First-principles data

compound; case; functional; remark; ¹⁷O C_Q [MHz]
amorphous InGaZnO4 of low density (5.53 g/cm³); "O atom (bonded to 1 In, 1 Ga and 1 Zn; 2.62 Å from the defect) at an O vacancy holding two H (charge 0; as two H on metals; the missing O was bonded to 2 In and 1 Zn; nearest metals In at 2.0 Å, Zn at 2.1 Å, In at 2.1 Å, Zn at 3.6 Å and Zn at 3.6 Å)"; LAK on r²SCAN geometries; "such values missed their lab check; a learned potential made the glass"; 3.89